DFT results

InSbTe3 in R3m, sheet, 1 layer
functional: PBE+D3(BJ)
remark: doubtful
ionization potential (IP): 4.80 eV